Q: What does rev-vdW-DF2 + harmonic transition-state theory give for outward diffusion of H at the Mo(111) surface (1.9 H atoms/nm², from its most stable site 2.15 to 4.3 Å deep to that up to 2.15 Å deep, no tunneling) (remark: this method missed its lab check)?
A: The lg(k/s⁻¹) at 200 °C is 10.8, the lg(k/s⁻¹) at 300 °C is 11.2 and the lg(k/s⁻¹) at 400 °C is 11.6.

Q: What does transition-state theory on r²SCAN+rVV10 give for the reaction Se-Se + HCl → Se-Cl + H-Se of one molecule with one Se-Se bond in amorphous-phase GeSe₂ (d(Se–Se) = 2.35 Å for a single typical bond, attacked Se: 1 Se, 1 Ge, leaving Se: 1 Se, 1 Ge, 96° to the bond) (remark: not checked against measurements; a learned potential made the glass; other bonds change too; may be several orders of magnitude too high; the highest of 2 saddles; the attacked bond doesn't fully break; no tunnelling or back reaction)?
A: The lg k at 25 °C (rate constant k in s⁻¹, reactant molecule already beside the bond) is -12.8 and the common logarithm of the rate per bond in s⁻¹ at sorption equilibrium with 1 bar of gas at 25 °C is -16.1.

Q: What does transition-state theory on r²SCAN+rVV10 give for the reaction Si-O + HBr → Si-Br + H-O of one molecule with one Si-O bond in BPSG (Si₂₈B₆P₄O₇₅ model, Si:B:P = 14:3:2) (at a typical Si–O–Si linkage of 150°, breaking bond 1.61 Å, target Si bonded to 4 O, leaving O to 2 Si) (remark: not checked against measurements; the glass is a bond-switching model; may be several orders of magnitude too high; rough, as the saddle's unstable mode wasn't resolved; no tunnelling or back reaction)?
A: The lg k at 25 °C (rate constant k in s⁻¹, reactant molecule already beside the bond) is -24.8 and the common logarithm of the rate per bond in s⁻¹ at sorption equilibrium with 1 bar of gas at 25 °C is -26.3.

Task: estimate the BEEF-vdW + harmonic transition-state theory on rescaled rev-vdW-DF2 geometries and vibrations result for O in-diffusion at the Si-terminated (101̄1) surface of hexagonal MoSi₂ (weakest-bound atom of a 5.6 atoms/nm² O adlayer (4 per supercell), from its preferred adsorption site to its preferred subsurface site in the top 2.15 Å, others still adsorbed) (remark: not checked against measurements; rough, as the saddle is mainly a motion of other atoms; the saddle leads to a state with a displaced host atom).
Answer: lg(k/s⁻¹) at 200 °C -9.2, lg(k/s⁻¹) at 300 °C -5.3 and lg(k/s⁻¹) at 400 °C -2.5

Task: estimate the rev-vdW-DF2 + harmonic transition-state theory result for outward H migration at ferromagnetic Ni(100) (1.8 H atoms/nm², from the most stable subsurface site within 2.15 Å of the surface to the most stable surface site, tunneling neglected) (remark: this method missed its lab check).
Answer: lg(k/s⁻¹) at 200 °C 9.1, lg(k/s⁻¹) at 300 °C 9.8 and lg(k/s⁻¹) at 400 °C 10.3

Q: What does r²SCAN+rVV10 + harmonic transition-state theory on rescaled rev-vdW-DF2 geometries and vibrations give for F in-diffusion at Si/Ti-terminated Ti₅Si₃(0001) (F coverage 2.1 atoms/nm², from the most stable surface site to the most stable subsurface site up to 2.15 Å deep) (remark: not checked against measurements; the slab may have a lower magnetic state; not fully relaxed)?
A: The lg(k/s⁻¹) at 200 °C is -8.8, the lg(k/s⁻¹) at 300 °C is -5.1 and the lg(k/s⁻¹) at 400 °C is -2.4.

Task: estimate the rev-vdW-DF2 + harmonic transition-state theory result for O diffusing outward at the Ru(0001) surface (9 O adatoms per cell (15.7 nm⁻²), the most weakly bound one resurfacing from its preferred site at most 2.15 Å deep to its preferred surface site while the rest remain adsorbed) (remark: not checked against measurements).
Answer: lg(k/s⁻¹) at 200 °C -13.3, lg(k/s⁻¹) at 300 °C -8.7 and lg(k/s⁻¹) at 400 °C -5.5

Task: estimate the transition-state theory on r²SCAN+rVV10 result for the reaction In-O + NH3 → In-NH2 + H-O of one molecule with one In-O bond in amorphous-phase In₂O₃ (for one 2.1 Å bond chosen for a low-energy transition state, attacked In bonded to 5 O, leaving O bonded to 4 In at 109°, 122° and 123° to that bond) (remark: not checked against measurements; a learned potential made the glass; other bonds change too; may be several orders of magnitude too high; the search is unsure in glasses with a metal; includes the molecule's move from another atom, where it may react more easily; leaves out any barrier to the bond's final parting; no tunnelling or back reaction).
Answer: lg k at 25 °C (rate constant k in s⁻¹, reactant molecule already beside the bond) 11.9

Task: estimate the rev-vdW-DF2 + harmonic transition-state theory result for penetration of atomic phosphorus into the silicon-terminated (101̄2) surface of NbSi₂ (P coverage 1.0 atoms/nm², from the most stable surface site to the most stable subsurface site up to 2.15 Å deep) (remark: not checked against measurements; the saddle leads to a state with a displaced host atom).
Answer: lg(k/s⁻¹) at 200 °C -25.4, lg(k/s⁻¹) at 300 °C -18.7 and lg(k/s⁻¹) at 400 °C -14.1

Task: estimate the r²SCAN+rVV10 + harmonic transition-state theory on rescaled rev-vdW-DF2 geometries and vibrations result for B migration toward the Si-terminated (111) face of NiSi₂ from below (2.0 B atoms/nm², from the most stable subsurface site within 2.58 Å of the surface to the most stable surface site) (remark: not checked against measurements; a host atom moved far off its site; metastable, as a structure with a displaced host atom lies lower; a lower route may have been missed; a lower minimum on the inner side makes the barrier from there higher; rough, as the saddle is mainly a motion of other atoms; the saddle leads to a state with a displaced host atom).
Answer: lg(k/s⁻¹) at 200 °C 8.5, lg(k/s⁻¹) at 300 °C 9.3 and lg(k/s⁻¹) at 400 °C 9.9

Task: estimate the r²SCAN+rVV10 + harmonic transition-state theory on rescaled rev-vdW-DF2 geometries and vibrations result for inward diffusion of B at the TiN(100) surface (B coverage 1.4 atoms/nm², from the most stable surface site to the most stable subsurface site up to 2.15 Å deep) (remark: not checked against measurements; magnetic, but relaxed without spin; the highest saddle may be that of a move along the surface; the saddle leads to a state with a displaced host atom).
Answer: lg(k/s⁻¹) at 200 °C -18.4, lg(k/s⁻¹) at 300 °C -13.1 and lg(k/s⁻¹) at 400 °C -9.3

Task: estimate the transition-state theory on r²SCAN+rVV10 result for the reaction Si-O + H2 → Si-H + H-O of one molecule with one Si-O bond in amorphous-phase Al₂SiO₅ (for one 1.57 Å Si–O bond chosen for a low-energy transition state, attacked Si bonded to 4 O, leaving O bonded to 1 Si and 1 Al with a bond angle of 121°) (remark: not checked against measurements; a learned potential made the glass; other bonds change too; may be several orders of magnitude too high; the search is unsure in glasses with a metal; the attacked bond doesn't fully break; no tunnelling or back reaction).
Answer: lg k at 25 °C (rate constant k in s⁻¹, reactant molecule already beside the bond) -14.0 and common logarithm of the rate per bond in s⁻¹ at sorption equilibrium with 1 bar of gas at 25 °C -23.2